First-principles data

[RPBE on r2SCAN geometries] orthorhombic TiSi2 (No. 63), vacancy-mediated migration of hafnium, on the Ti site, paired with a V_Ti, axes a < c < b (remark: not checked against measurements; activation energies built on it missed their lab check): diffusion barrier along [001] = 5.14 eV, upper bound on the migration barrier within the (010) plane = 5.80 eV, energy of the highest solute–vacancy exchange transition state above the lowest-energy solute–vacancy pair = 5.14 eV
[HSE06] zinc-blende GaP, vanadium on the gallium site, spin state with total moment 2 μB for defect charge 0 and 3 μB for defect charge -1 (remark: such energies were too low in their lab check): vertical emission energy for radiative electron capture at charge state 0 = 0.47 eV, Franck-Condon photoionization energy for electron release from charge -1 = 0.85 eV, Eem for hole capture at q = -1 (vertical, if radiative) = 1.41 eV, vertical photoionisation energy for hole release from charge state 0 = 1.79 eV
[RPBE on rescaled r2SCAN geometries] cubic Rh (No. 225), (111) cleavage through a layer of substitutional Fe on Rh sites, Fe coverage 4.0 atoms nm⁻² or 1 per 4 primitive 1×1 cells, no net cell charge, cleavage through a 2.19 Å interlayer gap (remark: the same calculation in r2SCAN missed its lab check): relaxed ΔW_sep per Fe atom (bulk-to-surface E_seg, negative if embrittling) = 0.04 eV, change in relaxed work of separation ΔW_sep/W_sep,0 relative to the pure crystal = 0.7 %
[rev-vdW-DF2] decomposition of surface-bound HCOOH to surface-bound CHOH and O on Mo(110) with 2.7 coadsorbed N(CH3)2 per nm², cell cross-section 1.12 nm^2 (remark: not checked against measurements): reaction energy relative to isolated adsorbed species, without coadsorbate interactions = -1.32 eV